Computed values

When the (11-20) surface of As1 Bi1 Hf4 P2 (P-6m2) (5.6 Å film) is calculated with MACE-MPA-0 (machine-learned potential), the surface energy per unit area is 1.5 J m-2. When a 2D sheet of I6 Sn1 Sr2 (C2/m) (2 layers) is calculated with r²SCAN+rVV10, the electron effective mass m* is 0.50 m₀. We ran BEEF-vdW on a neutral molybdenum vacancy (V<sub>Mo</sub>) in Mo1 Rh9 Ta2 (P4/mmm) (48-atom cell) and found that its average DOS within approximately ±0.4 eV of the Fermi level is 0.715 states/eV per atom. When Mg substituting for Zn in Zr2AuZn (I4/mmm) (1 in 8) is calculated with DFT (r2SCAN), the a-axis length is 4.281 Å, the c lattice constant is 8.317 Å, the ⟨d⟩ from the doped site to its 12 NNs is 3.036 Å and the ΔV/V (per-atom volumes) is 0.918 %. We ran DFT (LDA) on the (001) surface of FeCo4Ni7 (P-1) (12.0 Å film) and found that its workfunction is 5.2 eV. When Mn2 Ta3 W1 (P4/mmm) is calculated with DFT (r2SCAN), the a-axis length is 3.107 Å, the c lattice constant is 9.391 Å, the density is 15.32 g/cm^3, the average nearest-neighbor distance is 2.682 Å and the closest atom–atom distance is 2.662 Å. We ran DFT (r2SCAN) on Ge1 Si2 Sn2 (C2/m) and found that its a-axis length is 7.243 Å, its b lattice parameter is 4.184 Å and its c lattice constant is 17.48 Å. We ran DFT (r2SCAN) on the (001) surface of YNiGeSi (Cmcm) (4.0 Å film) and found that its surface energy per unit area is 1.5 J m-2. When Bi1 Co1 La3 (R-3m) is calculated with DFT (r2SCAN), the V/N is 30 Å3/atom. When Hf1 Lu1 N4 Sc3 (Cm) is calculated with OFR2 (remark: doubtful: it includes the strain energy of another functional's geometry), the E<sub>form</sub> is -1.9 eV/atom. When Ag1 Au5 (P-62m) is calculated with DFT (PBEsol), the V/N is 17 Å3/atom. When the (100) surface of Al5 Ni2 Ti1 (I4/mmm) (7.8 Å film) is calculated with DFT (r2SCAN), the average DOS within approximately ±0.2 eV of the Fermi level is 0.502 states/eV per atom. When a neutral bismuth self-interstitial (Bi<sub>i</sub>) in Bi2 Pd1 Sn6 (P31m) (27-atom cell) is calculated with hybrid DFT (HSE06), the average DOS within approximately ±0.4 eV of the Fermi level is 0.415 states/eV per atom. We ran DFT (PBEsol) on Al2 As5 B4 Sb1 (Cm) and found that its average DOS within approximately ±0.4 eV of the Fermi level is 0.157 states/eV per atom. When a neutral arsenic vacancy (V<sub>As</sub>) (site 1 of 2) in As3 In6 P2 Sb1 (P2/m) (24-atom cell, from the pure elements) is calculated with DFT (PBEsol), the defect formation energy is 0.6 eV. We ran DFT (LDA) on D019 Ti<sub>3</sub>In and found that its average DOS within approximately ±0.4 eV of the Fermi level is 1.324 states/eV per atom. We ran N12 on neutral manganese on the nickel site (Mn<sub>Ni</sub>) (site 2 of 5) in Mn1 Ni14 V1 (P4/mmm) (32-atom cell, from the pure elements) (remark: doubtful: it includes the strain energy of another functional's geometry) and found that its defect formation energy is -0.2 eV. We ran DFT (PBEsol) on the (101) surface of Ca3 La4 (I4/mmm) (7.4 Å film) and found that its surface energy per unit area is 0.7 J m-2. We ran PET-OMAD-S+D3(BJ) (machine-learned potential) on the (010) surface of Ga2Al2NP3 (Cm) (9.1 Å film) and found that its surface energy per unit area is 1.1 J m-2. When a neutral oxygen interstitial defect (O<sub>i</sub>) in Cu5 In2 Ni1 (P4/mmm) (32-atom cell) is calculated with BEEF-vdW, the average DOS within approximately ±0.4 eV of the Fermi level is 0.360 states/eV per atom. When SrOs2O6 (P-31m) is calculated with HSEsol, the V/N is 14 Å3/atom. We ran hybrid DFT (HSE06) on V3W6Cr2 (C2/m) and found that its average DOS within approximately ±0.4 eV of the Fermi level is 0.413 states/eV per atom. We ran hybrid DFT (HSE06) on the (100) surface of Cd1 Pb2 S3 (Imm2) (4.2 Å film) and found that its conduction band minimum below the vacuum level is 3.0 eV. When As1 Cu2 S1 Se2 (Cmc2<sub>1</sub>) is calculated with r²SCAN+rVV10 (remark: doubtful: it includes the strain energy of another functional's geometry), the E<sub>form</sub> is -0.2 eV/atom.